Calculated properties

BaPdF$_{6}$ (Fm$\bar{3}$m)
functional: DFT-HSE06
remark: without LO-TO splitting
highest-frequency Γ mode without LO–TO splitting: 618 cm⁻¹

Ti$_{3}$Ru (Immm)
functional: PET-OMat-S (machine-learned potential)
remark: without LO-TO splitting
highest-frequency Γ mode without LO–TO splitting: 276 cm⁻¹

FeNiP (P$\bar{6}$2m), +1.8% shear strain between [11-20] and [0001]
functional: SevenNet-l3i5 (machine-learned potential)
remark: without LO-TO splitting
highest-frequency Γ mode without LO–TO splitting: 413 cm⁻¹

HfSiC$_{2}$ (P6$_{3}$mc)
functional: PET-OMAD-S+D3(BJ) (machine-learned potential)
remark: without LO-TO splitting
highest-frequency Γ mode without LO–TO splitting: 848 cm⁻¹

Sn$_{4}$GeSi$_{3}$ (R3m), +2.25% shear strain between [1-100] and [0001]
functional: SevenNet-l3i5 (machine-learned potential)
remark: without LO-TO splitting
highest-frequency Γ mode without LO–TO splitting: 400 cm⁻¹

K$_{3}$Ag$_{3}$P$_{2}$ (R$\bar{3}$m)
functional: DFT-PBEsol
remark: without LO-TO splitting
highest-frequency Γ mode without LO–TO splitting: 322 cm⁻¹

In$_{4}$PAs$_{2}$Sb (R3m)
functional: PET-OMat-S (machine-learned potential)
remark: without LO-TO splitting
highest-frequency Γ mode without LO–TO splitting: 288 cm⁻¹

HfZr$_{2}$Co$_{6}$Sn$_{3}$ (Immm)
functional: DFT-r2SCAN
remark: without LO-TO splitting
highest-frequency Γ mode without LO–TO splitting: 235 cm⁻¹